formula; space group; case; functional; work function Φ [eV]
Ta4MoC4; I4/m; (100) surface plane, slab thickness = 13.8 Å; BEEF-vdW; 3.90